First-principles data

Within SevenNet-l3i5 (machine-learned potential), InSnSb [No. 156] (remark: without LO-TO splitting) is found to have a highest zone-center phonon of 110 cm⁻¹. FeCo6Pd [No. 156] was studied in PET-OMat-S (machine-learned potential) (remark: without LO-TO splitting), where its highest zone-center phonon equals 274 cm⁻¹. Within SevenNet-0 (machine-learned potential), Y2Hf2N3 [No. 12] (remark: without LO-TO splitting) is found to have a highest zone-center phonon of 492 cm⁻¹. Within MACE-MPA-0 (machine-learned potential), LaCu3Ge2 [No. 194] (remark: without LO-TO splitting) is found to have a highest zone-center phonon of 194 cm⁻¹. Within SevenNet-0 (machine-learned potential), Sr2O5I [No. 5] (remark: without LO-TO splitting) is found to have a highest zone-center phonon of 625 cm⁻¹. TiFeCuAl [No. 216] was studied in PET-OMat-S (machine-learned potential) (remark: without LO-TO splitting), where its highest zone-center phonon equals 305 cm⁻¹. Pb2CdSe2Te [P-3m1] was studied in MACE-MPA-0 (machine-learned potential) (remark: without LO-TO splitting), where its highest zone-center phonon equals 159 cm⁻¹. Within PET-OMAD-S+D3(BJ) (machine-learned potential), Cd2Zn3S3Se2 [No. 44] (remark: without LO-TO splitting) is found to have a highest zone-center phonon of 316 cm⁻¹. Within PET-OMat-S (machine-learned potential), BaRh2Zn [No. 160] (remark: without LO-TO splitting) is found to have a highest zone-center phonon of 210 cm⁻¹. RuCoPbO6 [No. 149] was studied in PBEsol (remark: without LO-TO splitting), where its highest zone-center phonon equals 662 cm⁻¹. CaIrFeGe2 [No. 119] was studied in PBEsol (remark: without LO-TO splitting), where its highest zone-center phonon equals 280 cm⁻¹. Within PBEsol, Na2AuCoO4 [No. 38] (remark: not the ground state; without LO-TO splitting) is found to have a highest zone-center phonon of 637 cm⁻¹. Hf2Sn3S9Se [Cm] was studied in PET-MAD-S 1.6+D3(BJ) (machine-learned potential) (remark: without LO-TO splitting), where its highest zone-center phonon equals 343 cm⁻¹. Sc4O5 [No. 87] was studied in PBEsol (remark: without LO-TO splitting), where its highest zone-center phonon equals 474 cm⁻¹. Within PBEsol, Ba4AgIn [No. 123] (remark: without LO-TO splitting) is found to have a highest zone-center phonon of 95 cm⁻¹. VCr2Mn [F-43m] was studied in PBEsol (remark: without LO-TO splitting), where its highest zone-center phonon equals 300 cm⁻¹. Y6N5F [No. 12] was studied in PBEsol (remark: without LO-TO splitting), where its highest zone-center phonon equals 517 cm⁻¹. Within PBEsol, YScRuAg [P4mm] (remark: without LO-TO splitting) is found to have a highest zone-center phonon of 262 cm⁻¹. Ir2Co2NiAl5 [P2/m] was studied in PBEsol (remark: without LO-TO splitting), where its highest zone-center phonon equals 415 cm⁻¹. Within PET-MAD-S 1.6 (machine-learned potential), Au8CuIn2 [No. 71] (remark: without LO-TO splitting) is found to have a highest zone-center phonon of 144 cm⁻¹. Ge3As2P [No. 12] was studied in MACE-MPA-0+D3(BJ) (machine-learned potential) (remark: without LO-TO splitting), where its highest zone-center phonon equals 323 cm⁻¹. Within EAM (force field), TaPt [No. 123] (remark: doubtful: it relaxed to a cell whose proportions differ from the given one's by over 8%; without LO-TO splitting) is found to have a highest zone-center phonon of 136 cm⁻¹. Fe5Pt4Ni [No. 47] was studied in EAM (force field) (remark: without LO-TO splitting), where its highest zone-center phonon equals 258 cm⁻¹. Mg6Ir2Rh [No. 164] was studied in PET-OMAD-S (machine-learned potential) (remark: without LO-TO splitting), where its highest zone-center phonon equals 349 cm⁻¹. Within PBEsol, FeGaAl [No. 107] (remark: without LO-TO splitting) is found to have a highest zone-center phonon of 380 cm⁻¹. Within PBEsol, TaNbIn [No. 107] (remark: without LO-TO splitting) is found to have a highest zone-center phonon of 200 cm⁻¹. Within PBEsol, La2Pd6Zn [P-3m1] (remark: without LO-TO splitting) is found to have a highest zone-center phonon of 269 cm⁻¹. MgHfZrZn [P4mm] was studied in PET-OMat-S (machine-learned potential) (remark: without LO-TO splitting), where its highest zone-center phonon equals 216 cm⁻¹. Within PBEsol, CdSnO3 [No. 11] (remark: without LO-TO splitting) is found to have a highest zone-center phonon of 652 cm⁻¹. AgCuAl2Te4 [No. 121] was studied in PBEsol (remark: without LO-TO splitting), where its highest zone-center phonon equals 336 cm⁻¹. Nb3V [No. 225] was studied in PBEsol (remark: without LO-TO splitting), where its highest zone-center phonon equals 233 cm⁻¹. Within PBEsol, Pt4Ni5 [No. 12] (remark: without LO-TO splitting) is found to have a highest zone-center phonon of 235 cm⁻¹.